Computed values

| compound | space group | case | method | remark | result |
|---|---|---|---|---|---|
| isolated slab with 5 metal-atom layers built from bulk Fm-3m ZrO2 in the (111) orientation | - | H2O uptake: 2 per 45 Å² per face | r²SCAN on r²SCAN+rVV10 geometries | not checked against measurements; the film left that phase as it relaxed, and what it became depends on the search; sensitive to the arrangement of H | magnitude of the vacuum-level step across the film 0.00 eV |
| α-quartz silica | - | N–Al complex (N_O–Al_Si), lowest formation energy configuration for each q | HSE06 | the supercell may bias an open shell's anisotropy; not checked against measurements | formation energy relative to the unstrained crystal at -1.5% hydrostatic volume strain, defect charge 0 49 meV; formation energy relative to the unstrained crystal at +1.5% hydrostatic volume strain, defect charge 0 -48 meV; formation enthalpy change of the defect in charge state 0 with -2% equibiaxial strain in the (001) plane 126 meV; formation enthalpy change of the defect in charge state 0 with +2% equibiaxial strain in the (001) plane -129 meV; ΔE_form (-1% strain, uniaxial stress ∥ [100], q = 0, most stable orientation) 2 meV; ΔE_form (+1% strain, uniaxial stress ∥ [100], q = 0, most stable orientation) -55 meV |
| amorphous In-Zn-O with In:Zn = 2:1 | - | O atom (bonded to 3 In and 1 Zn; 2.91 Å from the defect) at an O vacancy holding two H (charge 0; as two H on metals; the missing O was bonded to 4 In; nearest metals In at 1.7 Å, In at 2.4 Å, In at 2.4 Å, In at 2.8 Å and Zn at 3.7 Å) | HSE06 on r²SCAN geometries | such values missed their lab check; a learned potential made the glass; includes a lasting rearrangement of the glass | ¹⁷O quadrupolar coupling constant C_Q 3.14 MHz |
| gas-phase dissociative electron attachment e⁻ + MnCp(CO)2(OH2) → Mn(CO)2(OH2)⁻ (as loosely held pieces) + Cp | - | - | PBE0-D3(BJ)//ωB97X-D3(BJ) | not checked against measurements; the double hybrid and the other functionals disagree; a ground state's spin is unsure | thermochemical threshold Eth(0 K) 2.65 eV |
| iridium (Ir) | Fm-3m | solute Al on the (111) surface, substitutional Al in the topmost Ir layer midway between close-packed steps (type B, triangular microfacet), Al–Al spacing 8.1 Å in the step direction, unreconstructed vicinal (332) with 12.5 Å terraces | PBEsol | converged only to about 0.04 eV | change in work function (Φ − Φ_clean) -0.10 eV |
| amorphous In-Ga-Zn oxide (In:Ga:Zn = 2:1:3) | - | In atom (bonded to 5 O; to 6 O without the defect; 2.34 Å from the defect) at an O vacancy (charge 0; the missing O was bonded to 3 In and 1 Zn; nearest metals Zn at 1.9 Å, In at 1.9 Å, In at 2.1 Å, In at 2.3 Å and Ga at 3.3 Å) | r2SCAN | not checked against measurements; a learned potential made the glass; with the core hole its sign may differ | ΔEB(In 1s, initial state) with respect to the pristine-film In average 0.54 eV; initial-state In 1s core-level binding energy shift relative to the same atom in the defect-free structure 0.33 eV |
| CH3C(CH2)OH/Pt(111) | - | - | rev-vdW-DF2 | this method missed its lab check | E_ads (negative if bound) -1.51 eV; ΔEf (vs. CH4(g), H2O(g), H2(g)) 1.83 eV |
| a-InGaZnO4 terminated by OH at an areal density of 6.9 nm⁻² | - | band of the Ga-O stretch of OH bonded to Ga (one mode per cell) at the reacting site before the step O-SiH3* + H2O → O-SiH2(OH)* + H2 (earlier: SiH3(NiPr2) binds at O-H and loses NiPr2 as HNiPr2), slab model with a cell area of 1.2 nm² | PBEsol | such values missed their lab check in r2SCAN+rVV10; one small patch, and a learned potential made the glass | harmonic frequency 594 cm^-1 |
| homogeneous gas-phase protolytic reaction between BF(CH3)2 and HF producing BF2CH3 and CH4 | - | - | ωB97M-V//ωB97X-D3(BJ) | - | reaction enthalpy ΔHr (298 K) -151.0 kJ/mol; ΔG of reaction at 100 °C and 1 bar -152.6 kJ/mol; ΔG of reaction at 200 °C and 1 bar -152.9 kJ/mol; ΔG of reaction at 300 °C and 1 bar -153.1 kJ/mol; ΔG of reaction at 400 °C and 1 bar -153.0 kJ/mol |
| formation of RuO* and chd* from RuO(chd)* on the Ru(0001) facet | - | chd: 1,3-cyclohexadiene | harmonic transition-state theory on optB88-vdW//rev-vdW-DF2 | the same calculation in rev-vdW-DF2 missed its lab check on barriers; the barrier may be too low, as DFT didn't follow the whole path | base-10 logarithm of the per-site reverse rate constant in s⁻¹ at 300 °C and unit coverages 6.0 |
| cubic Y2O3 | Ia-3 | Ge on Y's site next to a vacancy of O, charge -2, spin 1/2, on the Y site with 6 O at a mean 2.28 Å, about C1 symmetry, nucleus: O with 4 Y at 2.27 to 2.36 Å, 3.7 Å from the atom with the most spin | HSE06 | - | PAW-sphere p spin population of the atom 0.011 electrons |
| gaseous CoCl | - | name: cobalt monochloride | G0W0@ωB97X-D3(BJ)//ωB97X-D3(BJ) | not checked against measurements | binding energy of occupied level 1 counted down from the HOMO, degenerate levels counted once 8.1 eV; binding energy of occupied level 2 counted down from the HOMO, degenerate levels counted once 8.9 eV; binding energy of occupied level 3 counted down from the HOMO, degenerate levels counted once 9.7 eV; binding energy of occupied level 4 counted down from the HOMO, degenerate levels counted once 10.0 eV; binding energy of occupied level 5 counted down from the HOMO, degenerate levels counted once 10.8 eV; binding energy of occupied level 6 counted down from the HOMO, degenerate levels counted once 10.8 eV |
| clean GaAs(001) with the β2(2×4) reconstruction | - | reaction Si2H6(g) → SiH3* + SiH3* (dissociative adsorption) at the two atoms of one dimer (bare As and bare As), for a top dimer in a 2.55 nm² periodic cell | transition-state theory on HSE06-D3(BJ)//r²SCAN+rVV10 | r2SCAN+rVV10 missed its lab check on barriers | log10 r (r in s⁻¹ per free site), from the gas phase at 1 Torr and 400 °C -8.8; log10 r (r in s⁻¹ per free site), from the gas phase at 1 Torr and 550 °C -6.7; log10 r (r in s⁻¹ per free site), from the gas phase at 1 Torr and 700 °C -5.2; log₁₀ of the first-order rate constant for reaction from the adsorbed state, in s⁻¹, at 400 °C -3.8; log₁₀ of the first-order rate constant for reaction from the adsorbed state, in s⁻¹, at 550 °C -0.9; log₁₀ of the first-order rate constant for reaction from the adsorbed state, in s⁻¹, at 700 °C 1.2 |
| initially clean Si(111)-(2×2) adatom–rest-atom surface after adsorption of 15.6 F atoms per nm² | - | in-plane supercell area: 1.53 nm2 | HSE06//r²SCAN+rVV10 | a rebuilt layer, which a real surface needn't reach; r2SCAN+rVV10 missed its lab check on level shifts | shift of the vacuum level from the unmodified surface, relative to the potential deep in the slab 1.39 eV |
| amorphous In-Ga-Zn oxide (In:Ga:Zn = 4:2:3) | - | In atom (neighbours O at 2.09, 2.11, 2.13 and 2.14 Å; nearest metal Zn at 3.11 Å; 2.34 Å from the defect) at an O vacancy (charge +2; the missing O was bonded to 1 In, 1 Ga and 1 Zn; nearest metals In at 2.3 Å, Zn at 2.7 Å, Zn at 2.7 Å, Ga at 3.2 Å and Ga at 3.4 Å) | LAK ΔSCF on r²SCAN geometries | not checked against measurements; a learned potential made the glass; includes a lasting rearrangement of the glass; without the cell's charged background, about 0.2 eV higher per unit of positive charge | In 3d BE shift vs. mean In BE of the defect-free film 0.66 eV |
| Ge(100)-(2×1) with one SH and one H per dimer, all SH on the same side of the dimer row | - | reaction S-H* + InMe3 → S-InMe2* + CH4 (first ligand exchange), 1.28 nm² simulation cell | transition-state theory on rev-vdW-DF2//r²SCAN+rVV10 | r2SCAN+rVV10 missed its lab check on barriers | log10 r (r in s⁻¹ per free site), from the gas phase at 1 Torr and 100 °C -0.5; log10 r (r in s⁻¹ per free site), from the gas phase at 1 Torr and 200 °C -0.5; log10 r (r in s⁻¹ per free site), from the gas phase at 1 Torr and 300 °C -0.5; log10 r (r in s⁻¹ per free site), from the gas phase at 1 Torr and 400 °C -0.5; log₁₀ of the first-order rate constant for reaction from the adsorbed state, in s⁻¹, at 100 °C 5.3; log₁₀ of the first-order rate constant for reaction from the adsorbed state, in s⁻¹, at 200 °C 6.9 |
| [Ge(C6H5O)(OH)3(H2O)] species in an aqueous medium | - | trigonal bipyramidal, singlet, ligand bound by 1 phenolic O; ligand, in any protonation state: phenolate | ωB97M-V/SMD//B3LYP-D4 with no outer waters | - | HOMO energy -8.501 eV; LUMO level (possibly a diffuse orbital) 0.572 eV; continuum solvation free energy ΔG_solv -85.4 kJ/mol; molecular dipole moment 5.06 D |
| a bilayer of PtSSe (Se-Pt-S from the bottom) on PtSSe (S-Pt-Se from the bottom) in AbC BcA stacking | - | sites lettered from the bottom, anions in capitals | r²SCAN+rVV10 | not checked against measurements | stacking energy relative to AbC AbC 0.45 meV per unit cell; vertical distance between the nearest atomic planes of adjacent layers 3.211 angstrom; interlayer shear mode of rigid layers 13.5 cm^-1; interlayer breathing mode of rigid layers 26.5 cm^-1 |
| in-plane Zr diffusion at the Rh(111)/TiN(111) coincidence interface (Ti-terminated TiN) | - | 16:13 surface unit cells, twist angle 13.9°, in-plane strain in TiN of -0.4% and -0.4% | RPBE | the same calculation in r2SCAN missed its lab check; an idealized interface; metastable, as the host can rebuild around the defect | activation energy for migration of the Zr–vacancy pair on Rh sites along [-101] 1.70 eV; activation energy for migration of the Zr–vacancy pair on Rh sites along [1-21] 1.70 eV |
| interstitially incorporated Mo in amorphous Sc2O3 | - | averaged over the lowest-energy site in each cell | DD-PBE0 on r²SCAN geometries | not checked against measurements; a learned potential made the glass | (6+/5+) CTL above the VBM 1.91 eV; (5+/4+) CTL above the VBM 2.60 eV; (4+/3+) CTL above the VBM 3.48 eV; (3+/0) CTL above the VBM 4.70 eV |
| alpha-alumina | - | Na-on-Al substitution, spin state with total moment 3 μB for defect charge +1 and 2 μB for defect charge 0 | r2SCAN | the spin is unsure | ΔQ in the one-dimensional configuration coordinate diagram (+1/0) 1.07 amu^½ Å; largest single-atom relaxation between charge states +1 and 0 0.10 angstrom |
| 4H-silicon carbide | - | B–Al complex (B_C–Al_Si), 4H polytype, charge +1, spin 1/2, on the hexagonal site of Si and the quasi-cubic site of C, about Cs symmetry, nucleus: C with 4 Si at 1.87 to 1.90 Å, 3.13 Å from the atom with the most spin, mean of 2 alike | HSE06 | this charge is never the stable one; probably depends on the cell's size | smallest-magnitude principal component of the carbon-13 HFC tensor -1.87 MHz; ¹³C hyperfine tensor eigenvalue with the second-largest absolute value -2.04 MHz; largest-magnitude principal value of the ¹³C hyperfine tensor 20.0 MHz; part of the ¹³C hyperfine constant a_iso due to core-electron spin polarization -8.43 MHz |
| a-SiC:H with 42 at.% H (modeled as Si40C44H60) | - | reaction Si-C + HCl → Si-Cl + H-C of one molecule with one Si-C bond, at one typical 1.88 Å bond of the attacked SiC4 unit, leaving-group C attached to 2 H and 2 Si, its other bonds at 107°, 108° and 111° to this one | r²SCAN+rVV10 | barely checked against measurements; the glass is a bond-switching model; probably about 0.2 eV too low, to judge by coupled cluster on molecules | ETS (vs. free gas + empty glass) 2.04 eV; transition-state energy above the molecule's lowest state beside the bond 2.38 eV |
| Ru2Al3 | I4/mmm | vacancy-mediated Nb diffusion, begun from Nb on an Ru site and an Ru vacancy, lowest pair configuration with Nb relocated to an Al site | r2SCAN | - | QB(Nb, TS) from Bader charge analysis 0.32 e; μ(Nb) at the transition state 0.57 Bohr magnetons; transition-state relaxation volume 12.3 Å^3; closest Nb-Al contact in the saddle-point configuration 2.67 angstrom; closest Nb-Ru contact in the saddle-point configuration 2.70 angstrom |
| Ti2AlC | P63/mmc | vacancy-mediated In diffusion, Al-site substitutional–vacancy pair, vacancy also on the Al site | RPBE on r²SCAN geometries | the same calculation in r2SCAN missed its lab check; diffusion in real samples may be far faster | Q with thermal equilibrium vacancies (relative to bulk Al) 3.46 eV |
| Ca-doped wurtzite ZnS with Ca on 4.17% of cation sites | - | σ = 0, single SQS configuration, Zn46Ca2S48 | r2SCAN | not checked against measurements | thickness-extensional coupling factor squared, k_t² 0.7 % |
| silicon vacancy near the interface between SiO2 and Si(001) in model 3 | - | 7.6 Å into Si from interface 1, 4-fold Si-coordinated site | HSE06 | one site in one model | total spin magnetisation in charge state 0 0.00 Bohr magnetons; R_min(Si-Si) across the vacancy (charge 0) 2.85 angstrom |
| Mo((CH3)3CN)2Cl2 adsorbed on Mo(110) precovered with 24.0 B per nm² | - | 1.75 nm² cell | optB88-vdW//rev-vdW-DF2 | the same calculation in rev-vdW-DF2 missed its lab check on clean surfaces; an adsorbed state may be short-lived; the search may have missed a lower arrangement of the layer | E_ads (negative if bound) -3.40 eV |
| (0001) face of wurtzite-structure ZnO after hydroxylation, carrying 5.6 OH bridges per nm² | - | surface Zn atom (bonded to 3 O, and to S of the adsorbate; 1.2 Å below the adsorbate-free surface's top heavy atom) beside the adsorbed product of the step OH* + H2S → SH* + H2O, adsorbed at a surface density of 0.92 × 10¹⁴ per cm² | r²SCAN ΔSCF on r²SCAN+rVV10 geometries | its lab check passed, but had no case like this; the slab has an unscreened polarization field; the slab's own field lowers the top's lines by roughly 0.2 eV against the substrate's; the product may have lower forms | Zn 2p3/2 chemical shift referenced to the substrate's own Zn 2p3/2 line -0.15 eV; Zn 2p3/2 core-level shift excluding final-state screening, relative to the same line of the substrate 0.01 eV |
| aqueous conversion of [Y(C2H5O7P2)(H2O)6] (square antiprismatic, singlet, ligand bound by 2 phosphoryl O, protonated at alcohol O and phosphoryl O) to [Y(C2H5O7P2)(H2O)4] (capped trigonal prismatic, singlet, ligand bound by 3 phosphoryl O, protonated at alcohol O and phosphoryl O) | - | balanced by liquid water; ligand, in any protonation state: 1-hydroxyethane-1,1-diphosphonate | PBE0-D3(BJ)/SMD//B3LYP-D4 with no outer waters | not checked against measurements | ΔG°(25 °C) 4.5 kJ/mol |
| (10-14) surface of FeCl2 | - | top Fe atom (originally bonded to 5 Cl) carrying 2 CH3CN, in-plane supercell area: 1.50 nm2 | r²SCAN+rVV10 | - | atomic charge of Fe from Bader analysis 1.40 e; total Bader charge on the ligands 0.03 e; Δz of the Fe atom (positive outward) 1.31 angstrom; shortest Fe–surface bond length 2.24 angstrom; number of bonds anchoring the iron atom to the surface that remain 2 |
| dissociation of adsorbed SiH2I2 into adsorbed SiHI2 and H on CH2CHCH2-precovered Co/Si-terminated CoSi(100) (3.4 CH2CHCH2/nm²) | - | periodic surface cell of 1.17 square nanometres | harmonic transition-state theory on r²SCAN+rVV10//rev-vdW-DF2 | the same calculation in rev-vdW-DF2 missed its lab check on clean surfaces' barriers; the layer rearranges into a higher form than its reference, and a lower one may exist; the slab's lower magnetic state isn't used | base-10 logarithm of the per-site reverse rate constant in s⁻¹ at 300 °C and unit coverages 11.8; log₁₀ of the reaction probability per gas-surface collision at 300 °C, without blocking by the layer 0.0 |